ωB97X-D3(BJ) predicts that the TS of the protolysis Ti(OH)₂Br₂(g) + H₂O(g) → Ti(OH)₃Br(g) + HBr(g) (singlet reaction channel) has a Ti-Br distance (breaking bond) of 3.33 Å, a Ti-Br Mayer bond order (breaking bond) of 0.21, a H-O distance (breaking bond) of 1.25 Å, a H-O Mayer bond order (breaking bond) of 0.37, a Ti-O distance (forming bond) of 1.92 Å and a Ti-O Mayer bond order (forming bond) of 0.72.